First-principles data

crystal, space group, case, functional, result
SrAl2O(BO3)2, R-3c, -, hybrid DFT (HSE06), calculated smallest valence-to-conduction band separation at the same k-point 6.42 eV
LaFe6Pt2InSb24, R-3, element: In, "r²SCAN, harmonic", one-dimensional root-mean-square displacement of indium at 298 K from r2SCAN 0.238 angstrom